Simulation summary

| Crystal | Case | Method | Remark | Result |
|---|---|---|---|---|
| β-Si3N4 (0001) with surface densities of 6.0 nm⁻² for NH2 and 6.0 nm⁻² for NH | N atom (in a molecule with no bond to the surface; bonded to C and Mo; one of 2 alike) of intact adsorbed Mo(NtBu)2(NMe2)2, 0.67 nm⁻² coverage | PBEsol ΔSCF on r2SCAN+rVV10 geometries | its lab check passed, but had no case like this | N 1s binding energy (referenced to the vacuum level of the adsorbate-free surface, calibrated to one measured line) 401.69 eV; N 1s binding energy shift relative to the substrate peak 1.14 eV |
| bare Cu(111) | N atom (bonded to 2 C and Zr; N-C 1.45 to 1.46 Å, N-Zr 2.08 Å) of intact adsorbed Zr(NEtMe)4, coverage 0.67 per nm² | r2SCAN ΔSCF on r2SCAN+rVV10 geometries | its lab check passed, but had no case like this; the hole is probably overscreened in this small cell; a charge-transfer final state, so the main line may lie higher | N 1s BE (vs. E_F, one-point calibration to experiment) 397.84 eV |